DFT results

Within mBEEF, Ta substituting for Nb in Hf3NbN4 (space group R-3m) (1 in 4) (remark: doubtful: it includes the strain energy of another functional's geometry) is found to have a substitution energy of 0.4 eV.

A neutral missing Ca atom in trigonal CaLaAl2Si2 (space group P-3m1, No. 164) (24-atom cell, chemical potentials of the pure elements) was studied in MACE-MPA-0 (machine-learned potential), where its formation energy equals 2.5 eV.

orthorhombic LaFeCoAsN (space group Cmc21, No. 36) was studied in MACE-MPA-0 (machine-learned potential), where its formation energy equals -0.7 eV per atom.

La2SiO5 (space group P21/c) was studied in DD-PBE0, where its calculated widest gap near the Fermi level equals 7.200 eV and its calculated gap between filled and empty levels equals 7.200 eV. Measurements on it find an optical gap of 4.94 eV (undoped, indirect Tauc plot, diffuse reflectance).

Within LDA, a Zr-on-Np substitution in cubic NpAl3 (space group Pm-3m, No. 221) (1-in-8 replacement) is found to have a net spin moment of the cell of 4.919 μB and a largest spin moment on one atom of 3.406 μB.

Within PET-OMat-S+D3(BJ) (machine-learned potential), a neutral missing Se atom (site 4 of 5) in trigonal ordered In0.75Ga0.25Te0.375Se0.625 (space group P3m1, No. 156) (48-atom cell, chemical potentials of the pure elements) is found to have a formation energy of 2.4 eV.

Within HSE06, tetragonal Ti3Fe2Al (space group P4/mmm, No. 123) (remark: doubtful: it includes the strain energy of another functional's geometry) is found to have a formation energy of -0.1 eV per atom.

Within PBEsol, the neutral Cu self-interstitial in trigonal La3CuAl3Si2 (space group P31m, No. 157) (27-atom cell, chemical potentials of the pure elements) is found to have a formation energy of 1.6 eV.

Within HISS, a (0 1 0)-oriented monoclinic Ti4W surface (space group P21/m, No. 11) (6.9 Å thin film) is found to have a work function of 4.6 eV.

Within HSE12s, a (0 1 0)-oriented monoclinic ZrTi2Nb6 surface (space group C2/m, No. 12) (4.6 Å thin film) is found to have a calculated band gap of 0.0 eV.

Within PET-OMat-S (machine-learned potential), PdAu2Sn2Sb2 (space group C2/m) is found to have a lowest optical phonon at the zone centre (negative if imaginary) of 26.48 cm⁻¹.

The (10-11) surface of PdPt2Sb2 (space group R-3m) (10.3 Å film) was studied in r²SCAN (remark: doubtful), where its density of states within about 0.2 eV of the Fermi level equals 0.373 states/eV per atom.